First-principles data

* magnesium vanadium sulfide MgV2S6 (space group C2/m, no. 12), -1.5% biaxial strain in the (001) plane: DFT (PBEsol) strain-induced change in total energy 2.011 meV atom⁻¹, mean in-plane stress σ_∥ (positive = tensile) -0.964 GPa
* Ag2GeTe3 (space group Imm2, no. 44): r2SCAN meta-GGA lowest q = 0 optical phonon frequency ν_opt (minus sign if imaginary) 22.38 cm⁻¹
* Sc3Se2S (space group Immm, no. 71): HSE12s (remark: without LO-TO splitting) highest optical phonon frequency at Γ 386 cm⁻¹
* B7P4Sb3 (space group R3m): PET-OMAD-S (machine-learned potential) elastic stiffness c44 84.23 GPa, polycrystalline Poisson's ratio ν (Hill average) 0.210, Vickers hardness predicted by an empirical model 14.39 GPa, polycrystalline longitudinal sound velocity 7.398 km s⁻¹, polycrystalline shear wave velocity 4.483 km s⁻¹, θ_D from the mean sound velocity 610.1 K
* bismuth oxide Bi4O7 (space group P-1, no. 2), +3% biaxial strain in the (100) plane: DFT (PBEsol) lowest q = 0 optical phonon frequency ν_opt (minus sign if imaginary) 42.09 cm⁻¹
* InGa2B2As5 (space group Imm2): r2SCAN+D3(BJ)-ATM cell volume per atom 19.5 Å³/atom
* AlB4N4P (space group R3m, no. 160), +2.4% shear strain between [11-20] and [1-100]: r2SCAN meta-GGA electronic DOS in a window of about ±0.2 eV centered on the Fermi energy 0.020 states/eV per atom, strain-induced change in total energy 2.416 meV atom⁻¹, shear stress τ 4.128 GPa
* SnClBr3 (space group Cc, no. 9): DFT (PBEsol) (remark: doubtful: it includes the strain energy of another functional's geometry) ΔH_f -0.78 eV per atom
* NBrCl (space group P-1, no. 2): rVV10 (remark: without LO-TO splitting) highest optical phonon frequency at Γ 2302 cm⁻¹
* Ge3Sn6C (space group R3m, no. 160): rev-vdW-DF2 electronic DOS in a window of about ±0.2 eV centered on the Fermi energy 0.149 states/eV per atom
* AgPdZn2 (space group P4/mmm): r2SCAN meta-GGA (remark: doubtful) average band velocity magnitude at E_F 10.09 10⁵ m/s
* In2BiSbS2 (space group Cm, no. 8): SevenNet-0+D3(BJ) (machine-learned potential) cell volume per atom 27.3 Å³/atom
* titanium niobium tantalum carbide TiNb2TaC4 (space group Pmm2, no. 25): PET-OMat-S (machine-learned potential) G_Hill 170.4 GPa, Young's modulus E in the Hill approximation 427.2 GPa, polycrystalline Poisson's ratio ν (Hill average) 0.253, polycrystalline longitudinal sound velocity 7.720 km s⁻¹, polycrystalline shear wave velocity 4.438 km s⁻¹, θ_D from the mean sound velocity 657.9 K
* TiSiC2 (space group P-4m2, no. 115), +1.6% uniaxial strain along [100]: r2SCAN meta-GGA lattice parameter c 4.587 Å, crystallographic density D_x 3.501 g/cc, mean distance to the closest neighbouring atom 1.945 Å, d_min(C–first shell) 1.911 Å, longest C–neighbour distance in the first coordination sphere 2.037 Å, strain averaged over the two transverse directions -0.359 %
* HfZr2SiO8 (space group I-42m, no. 121): DFT-LDA (remark: doubtful: it includes the strain energy of another functional's geometry) mixing energy relative to Zr3SiO8 and Hf3SiO8 in the I-42m structure -1.503 meV atom⁻¹
* lanthanum tin oxide La3SnO (space group Pm-3m, no. 221): AM05 lowest q = 0 optical phonon frequency ν_opt (minus sign if imaginary) 98.10 cm⁻¹
* wurtzite BeTe, -1.2% biaxial strain in the (0001) plane: r2SCAN meta-GGA strain along the (0001) plane normal 0.371 %
* Hf3SiC (space group Cmcm, no. 63): HSE06 hybrid DFT electronic DOS in a window of about ±0.2 eV centered on the Fermi energy 0.387 states/eV per atom
* InGa2PAs2 (space group Cm, no. 8): PET-OMat-S (machine-learned potential) θ_D from the mean sound velocity 301.4 K
* Pb4CoCuAg2N2 (space group I4/mmm, no. 139): vdW-DF-cx electronic DOS in a window of about ±0.2 eV centered on the Fermi energy 0.459 states/eV per atom
* Hf2Mo2CN3 (space group P4/mmm, no. 123): r2SCAN meta-GGA cell volume per atom 11.0 Å³/atom
* LaPd2Ga3 intermetallic (space group P6/mmm, no. 191), on the lattice of LaCu2Ga3: r2SCAN meta-GGA electrical resistivity at 300 K 18.8 uOhm cm
* Y2S2Te (space group Immm): r2SCAN0 calculated direct band gap 3.870 eV
* Sc6InN7 (space group I4/mmm): DFT (PBEsol) cell volume per atom 11.4 Å³/atom